RhAl (Pm$\bar{3}$m, no. 221), under [111] uniaxial tensile stress
functional: DFT (r2SCAN)
remark: past the first instability in r2SCAN
distance between the Rh-Al neighbours that the load stretches most (at 17.5% tensile strain): 3.029 Å
distance between the Rh-Al neighbours that the load stretches most (at 20% tensile strain): 3.093 Å
distance between the Rh-Al neighbours that the load stretches most (at 22.5% tensile strain): 3.158 Å
distance between the Rh-Al neighbours that the load stretches most (at 25% tensile strain): 3.222 Å
distance between the Rh-Al neighbours that the load stretches most (at 27.5% tensile strain): 3.287 Å
distance between the Rh-Al neighbours that the load stretches most (at 30% tensile strain): 3.351 Å